DFT results

When a surface Mo atom (bonded to 10 Mo, and to O and Cu of the adsorbate; 0.1 Å above the adsorbate-free surface's top heavy atom) beside the adsorbed product of the step Cu(acac)2 → Cu(acac)* + acac* on adsorbate-free Mo(110) (coverage 0.89 per nm²) is calculated with r2SCAN ΔSCF on r2SCAN+rVV10 geometries (remark: its lab check passed, but had no case like this; the product may have lower forms), the core-level Mo 3d5/2 binding energy (from the Fermi level, calibrated to one measured line) is 227.97 eV, the core-level Mo 3d5/2 binding-energy shift (relative to the substrate's own line) is 0.08 eV, the initial-state part of the Mo 3d5/2 shift (relative to the substrate's own line) is 0.20 eV and the final-state (screening) part of the Mo 3d5/2 shift (relative to the substrate's own line) is -0.12 eV.
We ran DLPNO-CCSD(T)/CBS//B3LYP-D4 plus ωB97M-V/SMD solvation with no outer waters on the complexation equilibrium [Hg(H2O)6]²⁺ + CH2N5⁻ ⇌ [Hg(CH3N5)(OH)(H2O)2]⁺ + 3 H2O in water (ligand, in any protonation state: 5-aminotetrazolate) (remark: the same calculation in ωB97M-V/SMD missed its lab check; the method's mean absolute error on like measurements is 9.5 log units) and found that its log10 of the binding constant at 25 °C is 18.8.
When the dissociative attachment process e + MoCl2Br3 → Br + MoCl2Br2⁻ in the gas phase is calculated with r2SCAN-D4//ωB97X-D3(BJ) (remark: not checked against measurements), the thermochemical threshold energy at 0 K is -1.16 eV.
We ran B2GP-PLYP-D3(BJ)//ωB97X-D3(BJ) on electron-impact cracking of MoF5(OH) gas to MoF4(OH)⁺ + F + 2e⁻ (remark: not checked against measurements; a structure keeps a stray imaginary mode) and found that its thermochemical threshold energy at 0 K is 12.98 eV.